DFT results

| crystal | symmetry | case | theory | remark | ionization energy [eV] | measured |
|---|---|---|---|---|---|---|
| triclinic La3AuS6(110) | P-1 | film 14.2 angstroms in thickness | PBEsol+D3 | doubtful: the cells may differ in a second way, such as a distortion that only some of them made, so their differences needn't come from the stated change | 5.37 | - |
| h-boron nitride | - | 2D form, 5 monolayers | DFT-r2SCAN | - | 6.08 | - |
| monoclinic BeZn3SeTe3(010) | Cm | film 8.3 angstroms in thickness | DFT-PBEsol | - | 5.39 | - |
| NiAs-type barium monoxide(10-10) | P63/mmc | film 9.7 angstroms in thickness | BLYP | - | 0.80 | BaO (Fm-3m): ionisation energy = 5 eV (photoemission threshold) |
| perovskite strontium hafnium sulfide(100) | Pnma | film 3.5 angstroms in thickness | HISS+SOC | - | 6.01 | - |
| Mo2S3Te | P2/m | sheet, 1 layer | r²SCAN+D3(BJ)+SOC | doubtful | 6.16 | - |
| rhombohedral PbSnSe2 | R3m | 2D form, 1-layer | LAK | doubtful | 5.90 | - |
| Hg2InSe | C2/m | (110) surface, 7.8 Å film | PBEsol+D3(BJ) | - | 4.68 | - |